First-principles data

When an isolated neutral Kr–Rb atom pair (pair energy minus the sum of the isolated-atom energies, lowest state found) is calculated with scalar-relativistic MP2 (remark: not checked against measurements), the interatomic potential at 2.2 Å is 4.338 eV, the interatomic potential at 2.4 Å is 2.259 eV, the interatomic potential at 2.6 Å is 1.165 eV, the interatomic potential at 2.8 Å is 0.602 eV, the interatomic potential at 3 Å is 0.318 eV and the interatomic potential at 3.25 Å is 0.153 eV. We ran scalar-relativistic CCSD(T) on an isolated pair of neutral Sr and Cd atoms (lowest electronic state found, relative to the separate atoms) (remark: not checked against measurements) and found that its interatomic potential at 1 Å is 214.3 eV, its interatomic potential at 1.1 Å is 139.4 eV, its interatomic potential at 1.2 Å is 93.36 eV, its interatomic potential at 1.3 Å is 63.87 eV, its interatomic potential at 1.4 Å is 44.46 eV and its interatomic potential at 1.5 Å is 31.47 eV.